Task: estimate the EAM (force field) result for CoPt in Pmma.
Answer: lowest optical phonon at the zone centre (negative if imaginary) 80.80 cm⁻¹

Q: What does DFT (PBE) give for ScInN2 in P4/mmm (+3% uniaxial strain along [001])?
A: The lowest optical phonon at the zone centre (negative if imaginary) is 69.03 cm⁻¹.

Q: What does rigid-ion Morse (force field) give for TiGeSiO₆ in P2?
A: The lowest optical phonon at the zone centre (negative if imaginary) is -36.63 cm⁻¹.

Q: What does DFT (PBEsol) give for a 2D form of WSe₂ (tungsten(IV) selenide)?
A: The lowest optical phonon at the zone centre (negative if imaginary) is 173.3 cm⁻¹.

Task: estimate the rVV10 result for NiPS3 in C2/m (+1.5% biaxial strain in the (001) plane).
Answer: lowest optical phonon at the zone centre (negative if imaginary) 103.5 cm⁻¹

Task: estimate the PBEsol+D3(BJ) result for LaAlSi in I4₁md ((001) biaxial strain, ε = +2%).
Answer: lowest optical phonon at the zone centre (negative if imaginary) 114.1 cm⁻¹

Task: estimate the PET-OMat-S (machine-learned potential) result for TaNbC₂ in P6̄m2 ((0001) biaxial strain, ε = +0.8%).
Answer: lowest optical phonon at the zone centre (negative if imaginary) 184.2 cm⁻¹

Task: estimate the DFT (PBEsol) result for NbIrCoNi in Pmmm.
Answer: lowest optical phonon at the zone centre (negative if imaginary) 152.2 cm⁻¹

Q: What does PW91 give for Li₂PdIn in F4̄3m?
A: The lowest optical phonon at the zone centre (negative if imaginary) is 129.1 cm⁻¹.

Task: estimate the PET-OMAD-S (machine-learned potential) result for SnH in P4₂/mmc (remark: doubtful: it relaxed to a cell whose proportions differ from the given one's by over 8%).
Answer: lowest optical phonon at the zone centre (negative if imaginary) -408.7 cm⁻¹

Q: What does DFT (PBEsol) give for PtCo₂Si₆ in P3̄m1?
A: The lowest optical phonon at the zone centre (negative if imaginary) is 72.82 cm⁻¹.

Q: What does MACE-MPA-0 (machine-learned potential) give for Co3Pt3Cu2 in R3m?
A: The lowest optical phonon at the zone centre (negative if imaginary) is 34.63 cm⁻¹.